[r²SCAN] orthorhombic TiZr₂HfSi₈ [Amm2], substitutional tungsten impurity at the zirconium site (W_Zr), 1 in every 8 substituted: ΔE_sub = 2.78 eV